Calculated properties

## LaYMg17 (R3m)
r²SCAN results
electrons per atom (filled shells, La 5d): 3.1
band centre from the Fermi level (filled shells, La 5d): -1.17 eV
electrons per atom (filled shells, La 4f): 0.1
band centre from the Fermi level (filled shells, La 4f): -0.81 eV
electrons per atom (filled shells, Y 4d): 2.7
band centre from the Fermi level (filled shells, Y 4d): -1.09 eV

## La2InAlO6 (P21/c)
r²SCAN results
electrons per atom (filled shells, La 5d): 1.1
band centre from the valence band top (filled shells, La 5d): -2.22 eV
electrons per atom (filled shells, La 4f): 0.2
band centre from the valence band top (filled shells, La 4f): -1.39 eV
electrons per atom (filled shells, In 5s): 0.5
band centre from the valence band top (filled shells, In 5s): -5.18 eV

## NaTl2IrF6 (Fm-3m)
r²SCAN results
electrons per atom (filled shells, F 2p): 5.6
band centre from the valence band top (filled shells, F 2p): -4.94 eV

## RbPrS2 (R-3m)
r2SCAN+rVV10 results
electrons per atom (filled shells, Rb 4p): 6.0
band centre from the valence band top (filled shells, Rb 4p): -9.88 eV
electrons per atom (filled shells, Pr 5d): 1.8
electrons per atom (filled shells, S 3p): 4.9
band centre from the valence band top (filled shells, S 3p): -1.16 eV

## CuAu-type In0.5Ga0.5P
r²SCAN results
electrons per atom (filled shells, In 5s): 1.0
band centre from the valence band top (filled shells, In 5s): -6.09 eV
electrons per atom (filled shells, In 5p): 1.7
electrons per atom (filled shells, Ga 4s): 1.0
band centre from the valence band top (filled shells, Ga 4s): -7.19 eV
electrons per atom (filled shells, Ga 4p): 1.8

## Ba8Ga2Sn (C2/m)
r²SCAN results
electrons per atom (filled shells, Sn 5s): 1.8
band centre from the Fermi level (filled shells, Sn 5s): -6.68 eV
electrons per atom (filled shells, Sn 5p): 4.2
band centre from the Fermi level (filled shells, Sn 5p): -1.34 eV

## C15 NpNi2
r²SCAN results
electrons per atom (filled shells, Np 6d): 2.7
band centre from the Fermi level (filled shells, Np 6d): -2.97 eV
electrons per atom (filled shells, Np 5f): 4.2
band centre from the Fermi level (filled shells, Np 5f): -0.91 eV
electrons per atom (filled shells, Ni 3d): 8.8
band centre from the Fermi level (filled shells, Ni 3d): -2.01 eV

## LaAgTiO4 (P4/nmm)
r²SCAN results
electrons per atom (filled shells, Ag 4d): 9.9
band centre from the valence band top (filled shells, Ag 4d): -1.66 eV
electrons per atom (filled shells, La 5d): 1.1
band centre from the valence band top (filled shells, La 5d): -2.24 eV
electrons per atom (filled shells, La 4f): 0.2
band centre from the valence band top (filled shells, La 4f): -1.37 eV

## Co2NiCuN (P4/mmm)
r²SCAN results
electrons per atom (filled shells, N 2p): 4.4
band centre from the Fermi level (filled shells, N 2p): -7.14 eV

## LaYRu4P4 (P4/mmm)
r²SCAN results
electrons per atom (filled shells, La 5d): 2.1
band centre from the Fermi level (filled shells, La 5d): -2.94 eV
electrons per atom (filled shells, La 4f): 0.2
band centre from the Fermi level (filled shells, La 4f): -1.78 eV
electrons per atom (filled shells, Y 4d): 2.1
band centre from the Fermi level (filled shells, Y 4d): -3.35 eV

## Li4Hg3Bi (I4/mmm)
r²SCAN results
electrons per atom (filled shells, Hg 5d): 10
band centre from the Fermi level (filled shells, Hg 5d): -7.54 eV
electrons per atom (filled shells, Bi 6s): 1.8
band centre from the Fermi level (filled shells, Bi 6s): -10.87 eV
electrons per atom (filled shells, Bi 6p): 4.5
band centre from the Fermi level (filled shells, Bi 6p): -2.23 eV

## Hg3Te2I2 (C2/c)
r2SCAN+rVV10 results
electrons per atom (filled shells, I 5p): 5.7
band centre from the valence band top (filled shells, I 5p): -1.16 eV

## LiTc2Br8 (P1)
r2SCAN+rVV10 results
electrons per atom (filled shells, Tc 4d): 5.5
band centre from the valence band top (filled shells, Tc 4d): -3.19 eV
electrons per atom (filled shells, Br 4p): 5.3
band centre from the valence band top (filled shells, Br 4p): -3.23 eV

## NbPd12In3 (P4/mmm)
r²SCAN results
electrons per atom (filled shells, Nb 4d): 3.9
band centre from the Fermi level (filled shells, Nb 4d): -3.27 eV
electrons per atom (filled shells, Pd 4d): 9.3
band centre from the Fermi level (filled shells, Pd 4d): -2.72 eV
electrons per atom (filled shells, In 5s): 1.1
band centre from the Fermi level (filled shells, In 5s): -5.87 eV

## AlNbBr8 (Cmcm)
r2SCAN+rVV10 results
electrons per atom (filled shells, Al 3p): 1.6
electrons per atom (filled shells, Nb 4d): 3.7
electrons per atom (filled shells, Br 4p): 5.2
band centre from the valence band top (filled shells, Br 4p): -1.81 eV

## BaAlSi4O3N5 (Cmc21)
r²SCAN results
electrons per atom (filled shells, O 2p): 5.2
band centre from the valence band top (filled shells, O 2p): -4.16 eV
electrons per atom (filled shells, N 2p): 4.6
band centre from the valence band top (filled shells, N 2p): -3.70 eV

## La5Ni2In4 (Pbam)
r²SCAN results
electrons per atom (filled shells, La 5d): 2.2
band centre from the Fermi level (filled shells, La 5d): -1.89 eV
electrons per atom (filled shells, La 4f): 0.2
band centre from the Fermi level (filled shells, La 4f): -1.22 eV
electrons per atom (filled shells, Ni 3d): 8.9
band centre from the Fermi level (filled shells, Ni 3d): -1.87 eV

## Zr3Ni (Pnma)
r²SCAN results
electrons per atom (filled shells, Zr 4d): 3.1
band centre from the Fermi level (filled shells, Zr 4d): -1.60 eV
electrons per atom (filled shells, Ni 3d): 8.8
band centre from the Fermi level (filled shells, Ni 3d): -2.59 eV

## V4CH3 (R-3m)
r²SCAN results
electrons per atom (filled shells, V 3d): 4.0
band centre from the Fermi level (filled shells, V 3d): -2.18 eV
electrons per atom (filled shells, C 2p): 3.3
band centre from the Fermi level (filled shells, C 2p): -4.63 eV
electrons per atom (filled shells, H 1s): 1.2
band centre from the Fermi level (filled shells, H 1s): -7.19 eV

## K2Mn2CrO6 (C2)
r2SCAN+U results
electrons per atom (filled shells, K 3p): 5.9
band centre from the valence band top (filled shells, K 3p): -13.65 eV
electrons per atom (filled shells, Mn 3d): 4.9
band centre from the valence band top (filled shells, Mn 3d): -4.34 eV
electrons per atom (filled shells, Cr 3d): 4.1
band centre from the valence band top (filled shells, Cr 3d): -2.50 eV

## BaMg3 (Cmcm)
r²SCAN results
electrons per atom (filled shells, Ba 5p): 6.0
band centre from the Fermi level (filled shells, Ba 5p): -14.14 eV

## Y4Mg3Cu (P4/mmm)
r²SCAN results
electrons per atom (filled shells, Y 4d): 2.4
band centre from the Fermi level (filled shells, Y 4d): -1.29 eV
electrons per atom (filled shells, Cu 3d): 9.7
band centre from the Fermi level (filled shells, Cu 3d): -3.08 eV

## TcOCl4 (P2_1/c)
r2SCAN+rVV10 results
electrons per atom (filled shells, Tc 4d): 4.8
band centre from the valence band top (filled shells, Tc 4d): -4.65 eV
electrons per atom (filled shells, O 2p): 4.3
band centre from the valence band top (filled shells, O 2p): -4.76 eV
electrons per atom (filled shells, Cl 3p): 5.3
band centre from the valence band top (filled shells, Cl 3p): -2.05 eV

## NiIrIn2 (P4/mmm)
r²SCAN results
electrons per atom (filled shells, In 5p): 2.2
band centre from the Fermi level (filled shells, In 5p): -4.53 eV

## NbFePt14 (P4/mmm)
r²SCAN results
electrons per atom (filled shells, Nb 4d): 4.0
band centre from the Fermi level (filled shells, Nb 4d): -3.87 eV
electrons per atom (filled shells, Fe 3d): 6.3
band centre from the Fermi level (filled shells, Fe 3d): -4.14 eV
electrons per atom (filled shells, Pt 5d): 8.9
band centre from the Fermi level (filled shells, Pt 5d): -3.49 eV

## Ir2Ga (C2/m)
r²SCAN results
electrons per atom (filled shells, Ir 5d): 7.9
band centre from the Fermi level (filled shells, Ir 5d): -3.46 eV
electrons per atom (filled shells, Ga 4s): 1.1
band centre from the Fermi level (filled shells, Ga 4s): -7.77 eV
electrons per atom (filled shells, Ga 4p): 2.2
band centre from the Fermi level (filled shells, Ga 4p): -5.06 eV

## HfZr2Fe3 (P4/mmm)
r²SCAN results
electrons per atom (filled shells, Hf 5d): 3.1
band centre from the Fermi level (filled shells, Hf 5d): -2.20 eV
electrons per atom (filled shells, Zr 4d): 3.2
band centre from the Fermi level (filled shells, Zr 4d): -2.12 eV
electrons per atom (filled shells, Fe 3d): 6.9
band centre from the Fermi level (filled shells, Fe 3d): -1.52 eV

## Sr2ScO3Cl (P4/nmm)
r²SCAN results
electrons per atom (filled shells, Sc 3d): 1.3
band centre from the valence band top (filled shells, Sc 3d): -2.08 eV
electrons per atom (filled shells, O 2p): 5.2
band centre from the valence band top (filled shells, O 2p): -1.48 eV
electrons per atom (filled shells, Cl 3p): 5.7
band centre from the valence band top (filled shells, Cl 3p): -2.86 eV

## Y3Co3Zn (Cmcm)
r²SCAN results
electrons per atom (filled shells, Y 4d): 2.2
band centre from the Fermi level (filled shells, Y 4d): -2.01 eV
electrons per atom (filled shells, Co 3d): 7.9
band centre from the Fermi level (filled shells, Co 3d): -2.16 eV
electrons per atom (filled shells, Zn 3d): 9.9
band centre from the Fermi level (filled shells, Zn 3d): -7.36 eV

## CsLiSO3·2H2O (Cm)
r²SCAN results
electrons per atom (filled shells, O 2p): 5.0
band centre from the valence band top (filled shells, O 2p): -3.84 eV

## La2Bi4O9 (P-3c1)
r²SCAN results
electrons per atom (filled shells, La 5d): 1.2
band centre from the valence band top (filled shells, La 5d): -3.34 eV
electrons per atom (filled shells, La 4f): 0.2
band centre from the valence band top (filled shells, La 4f): -2.28 eV
electrons per atom (filled shells, Bi 6s): 1.8
band centre from the valence band top (filled shells, Bi 6s): -8.94 eV

## ZrCo4Sn6 (I-42m)
r²SCAN results
electrons per atom (filled shells, Sn 5p): 2.7
band centre from the Fermi level (filled shells, Sn 5p): -3.90 eV